With r2SCAN, we obtain for CaLaAl (R-3m) an average partial charge on calcium by Bader partitioning of 1.19 e, an average partial charge on lanthanum by Bader partitioning of 0.79 e and an average partial charge on aluminum by Bader partitioning of -1.98 e.

With r2SCAN, we obtain for Sn2Al3FeZr3 (P-62m) a zirconium 4d occupation number per atom of 3.2, a zirconium 4d band centre (filled states only, Fermi level at zero) of -2.32 eV, an iron 3d occupation number per atom of 6.9, an iron 3d band centre (filled states only, Fermi level at zero) of -2.07 eV, an aluminum 3p occupation number per atom of 2.2 and an aluminum 3p band centre (filled states only, Fermi level at zero) of -3.88 eV.

Calculations on Sn4Ba3Ge2 (C2/m) with r2SCAN yield an average volume per atom of 33 Å^3/atom.

With r2SCAN, we obtain for La2Pd3CuSn4 (P-4m2) a dNN(Pd–Sn) of 2.63 Å, a dNN(Cu–Sn) of 2.65 Å and a dNN(La–Sn) of 3.45 Å.

With r2SCAN, we obtain for RuTi2Hf (P4/mmm) a real part of the dielectric function at 633 nm of 3.2 and an ε2 at 633 nm of 26.

With r2SCAN, we obtain for Y3Mg4Au4 (Immm) a hyperbolic bandwidth of 0.00 eV and an average imaginary part of the interband relative permittivity (800–2500 nm) of 39.

Calculations on Ag2MnSiSe4 (Pmn21) with r²SCAN+rVV10 yield a centre of gravity of the occupied Se 4p states with respect to the top of the valence band of -3.09 eV.

Calculations on RhAg5Br12 (C2/m) with r²SCAN+rVV10 yield an electric field gradient (EFG) Vzz at rhodium nuclei of -1.52 ×10²¹ V/m² and a quadrupole asymmetry parameter for rhodium of 0.58.

With r2SCAN, we obtain for Ga3InAu (P21/m) a theoretical band gap of 0.0 eV.

With r2SCAN, we obtain for SrLa4Al5 (P4/mmm) an elastic constant C11 of 61.6 GPa, an elastic constant C12 of 34.0 GPa, an elastic constant C13 of 39.9 GPa, an elastic constant C33 of 60.3 GPa, an elastic constant C44 of 46.5 GPa and an elastic constant C66 of 49.4 GPa.

Calculations on Cs5AmO6 (C2/m) with r2SCAN yield a dNN(Am–O) of 2.02 Å and a dNN(Cs–O) of 2.89 Å.

Calculations on Ga3Zn4PdSr2 (P-4m2) with r2SCAN yield an average partial charge on strontium by Bader partitioning of 1.38 e, an average partial charge on palladium by Bader partitioning of -0.76 e, an average partial charge on zinc by Bader partitioning of -0.17 e and an average partial charge on gallium by Bader partitioning of -0.44 e.